monoclinic Ga2O3, Al on the Ga site, q = 0, 6-fold coordinated Ga site, host Ga–O bond lengths 1.94–2.07 Å
functional: r2SCAN
O Bader charge (mean of 4 atoms, 1.9 Å from defect centre): -1.40 e
O Bader charge (mean of 2 atoms, 2.0 Å from defect centre): -1.38 e
Ga Bader charge (mean of 2 atoms, 3.0 Å from defect centre): 1.99 e
Ga Bader charge (mean of 2 atoms, 3.1 Å from defect centre): 2.00 e
Ga Bader charge (mean of 5 atoms, 3.3 Å from defect centre): 1.91 e
Bader atomic charge at a single O site (distance to defect centre: 3.4 Å): -1.30 e

rutile O2Sn, defect pair of H in an interstitial position and In on the Sn site, charge 0, atom: O with 2 Sn at 2.02 to 2.03 Å and 1 In at 2.14 Å, 2.1 Å from the defect
functional: r2SCAN
ground-state Bader charge of O: -1.28 e
O Bader charge variation ΔQ with respect to the perfect lattice: 0.01 e

hydroxylated monoclinic HfO2(-111), with 2.3 terminal OH and 2.3 bridging OH per nm², surface O atom (bonded to Hf, and to Ta of the adsorbate; 0.1 Å above the adsorbate-free surface's top heavy atom) beside reacted Ta(NMe2)5 (turned into C10H31N5Ta (with H from the slab, on Hf and O)), coverage 0.76 per nm²
functional: r2SCAN on r2SCAN+rVV10 geometries
remark: other products may be lower
ground-state Bader charge of O: -1.22 e
Bader charge of O with the core hole (hole charge included): -0.75 e

HfZrO4 (space group Pc), Al on Zr's site next to a vacancy of O, polar orthorhombic phase, Hf and Zr in alternate (001) planes, charge -1, on the O site with 2 Hf at 2.12 to 2.24 Å and 2 Zr at 2.15 to 2.26 Å
functional: r2SCAN
remark: the vacancy's electrons may be shared out unevenly
Bader atomic charge at a single O site (distance to defect centre: 3.7 Å): -1.34 e
Bader atomic charge at a single Hf site (distance to defect centre: 4.3 Å): 2.65 e

hydroxylated tetragonal SrTiO3(001), SrO-ended, with 3.3 OH that bridge two Sr and 3.3 lattice OH per nm², surface O atom (bonded to H and 2 Sr; accepting an H bond from O; level with the surface's top heavy atom; one of 4 alike)
functional: r2SCAN on r2SCAN+rVV10 geometries
remark: the real surface's full reconstruction is left out; the surface is metastable, as it has a lower form
ground-state Bader charge of O: -1.40 e
Bader charge of O with the core hole (hole charge included): -0.98 e

pristine α-Al2O3(0001), surface O atom (bonded to Al, and to Si of the adsorbate; 1.0 Å above the adsorbate-free surface's top heavy atom) beside reacted SiHCl3 (split into Cl2HSi (on Al and O) and Cl (on Al)), surface concentration Γ = 0.73 nm⁻²
functional: r2SCAN on r2SCAN+rVV10 geometries
remark: other products may be lower
ground-state Bader charge of O: -1.60 e
Bader charge of O with the core hole (hole charge included): -0.91 e

Mo(110) slab with a p(2×1) array of O adatoms in threefold-coordinated hollows (½ monolayer), O atom (bonded to H and C; donating an H bond to O) of intact adsorbed acetylacetone (enol), surface concentration Γ = 0.89 nm⁻²
functional: r2SCAN on r2SCAN+rVV10 geometries
remark: at best metastable, as a reacted form is lower
ground-state Bader charge of O: -1.24 e
Bader charge of O with the core hole (hole charge included): -0.77 e
ΔN_Bader of the adsorbate (core-hole state minus ground state, overestimates charge transfer): 0.72

TiN(001)/amorphous HfO2/TiN(001) with an excess of 5.2 O atoms nm⁻², O atom (bonded to 1 Ti at 1.89 Å and 2 Hf at 2.06 to 2.26 Å; 1.9 Å into the amorphous HfO2 from the electrode's outer plane) in a stack
functional: r2SCAN
remark: one small model of the interface; the stack has a lower, rebuilt form
ground-state Bader charge of O: -1.28 e
occupancy gain of the atom carrying the core hole (states within about ±1 eV of E_F): 0.00

pristine NiSi(010) in the Pnma setting with b as the smallest lattice parameter, O atom (bonded to Mo, and to Si of the surface; one of 2 alike) of intact adsorbed MoO2Cl2, surface concentration Γ = 0.89 nm⁻²
functional: r2SCAN on r2SCAN+rVV10 geometries
remark: the thin slab distorts; the surface is metastable, as it has a lower form
ground-state Bader charge of O: -1.31 e
Bader charge of O with the core hole (hole charge included): -0.86 e
ΔN_Bader of the adsorbate (core-hole state minus ground state, overestimates charge transfer): 0.71
range of initial-state O 1s core-level shifts among like atoms (max − min): 0.21 eV

(101) face of alpha-cristobalite SiO2 carrying 4.9 hydroxyls per square nanometre as single silanols, surface O atom (bonded to Si, and to Mo of the adsorbate; 0.5 Å below the adsorbate-free surface's top heavy atom) beside the adsorbed product of the step O-Mo(NtBu)2(NMe2)* + H2O → O-Mo(NtBu)2(OH)* + HNMe2 (earlier: Mo(NtBu)2(NMe2)2 binds at O-H and loses NMe2 as HNMe2), surface concentration Γ = 0.61 nm⁻²
functional: r2SCAN on r2SCAN+rVV10 geometries
remark: the product may have lower forms
ground-state Bader charge of O: -1.40 e
Bader charge of O with the core hole (hole charge included): -0.83 e

HfSiO4 (space group I41/amd), Ti on Hf's site, charge 0, atom: O with 1 Si at 1.63 Å, 1 Ti at 2.04 Å and 1 Hf at 2.29 Å, 2.0 Å from the defect
functional: r2SCAN
ground-state Bader charge of O: -1.44 e
O Bader charge variation ΔQ with respect to the perfect lattice: 0.04 e

Si2Ta (space group P6_222, hexagonal), O on Si's site at the stacking fault on (0001), one half-crystal displaced by 1/6[2-1-10] relative to the other
functional: r2SCAN
QTAIM charge of O in the site adjacent to the fault plane: -1.39 e
d_min(O–X) at the site nearest the fault plane, X = any neighboring atom: 1.831 Å
Bader charge of O far from the fault: -1.52 e
d_NN(O) far from the fault: 1.709 Å
relaxation volume far from the fault: 3.0 Å³